In2ScCu6Lu3O12 (space group P-31m) by r2SCAN+U => ΔEf -2.24 eV/atom
YRuBe2B2 (space group Pbam) by DFT-r2SCAN => mean atomic volume 11.2 A^3/atom
Y4C2Se (space group R-3m) by DFT-r2SCAN => transport spin polarization (negative if minority spins dominate) 0.00 %, smallest principal plasma frequency 0.82 eV, free-carrier plasma frequency along the direction where it is highest 2.91 eV, product of bulk resistivity and electron mean free path 30.8 10⁻¹⁶ Ω m², resistivity × electron MFP, best axis 21.3 10⁻¹⁶ Ω m², resistivity scaling figure of merit ρ0 × λ (worst axis) 292.0 10⁻¹⁶ Ω m²
Tc3Mo3NaTe3Se3S2 (space group R3) by r2SCAN+rVV10 => ΔEf -0.68 eV/atom
ordered TaGe0.25Si1.75 (space group P6_222) by DFT-r2SCAN => net magnetic moment μ 0.00 μ_B/atom
In4GaN5 (space group Pna21), (120) surface by r2SCAN+rVV10 => surface energy γ 1.78 J m-2
InGeSe (space group R-3m), carriers: both by HSE06 with spin-orbit coupling where it matters, averaged at 300 K, over all directions => average hole effective mass (HSE06) 0.22 m_e
ClF8P (space group Pcca) by r2SCAN+rVV10 => ΔEf -1.99 eV/atom [lab value: ClF8P (phase not stated): formation enthalpy = -436.7 kcal/mol, or -1.894 eV/atom (298 K)]
ZnBe2Te3 (space group P3m1), temperature: 300 by r2SCAN+rVV10 => κph ∥ c (300 K, BTE, r2SCAN) 17.36 W/(m·K)
Ni2BaGe2 (space group I4/mmm) by r2SCAN, from the Fermi surface => average plasma frequency 4.57 eV
Y3Pb2SbTe8 (space group C2/m) by r2SCAN+rVV10 => εs 31.0
B4P4H16F4 (space group P1) by r2SCAN+rVV10 => bulk elastic modulus 12 GPa